Calculated properties

compound & case & theory & remark & κ_L at 300 K with 1 × 10²¹ defects/cm³ [W m⁻¹ K⁻¹] \\
\hline
4H-carborundum & La atom occupying a Si lattice site (La_Si), 4H, Si(k) site, q = -1, free-carrier scattering neglected, directionally averaged & HSE06 (partly with r2SCAN force constants) + T-matrix and Boltzmann transport & the same calculation in r2SCAN missed its lab check on dopants that give free carriers; the defect's scattering is probably a little low; rough, as it's largely extrapolated to long waves; from a small supercell, whose images affect the defect strongly & 36.2 \\